Simulation summary

Ca3N4SrZn2 (Amm2, orthorhombic) | r²SCAN | lattice constant a: 5.173 Å | cell parameter along the b axis: 5.181 Å | unit-cell parameter c: 12.62 Å | theoretical density: 3.877 g/cc | nearest-neighbor distance averaged over all atoms: 2.070 Å
GeO4Si (Pc, monoclinic), ε_[010] = +0.5%, uniaxial | PBEsol | lattice constant a: 5.032 Å | cell parameter along the b axis: 7.095 Å | unit-cell parameter c: 5.147 Å | theoretical density: 2.977 g/cc | nearest-neighbor distance averaged over all atoms: 1.666 Å | shortest O–X distance (X in the first shell): 1.619 Å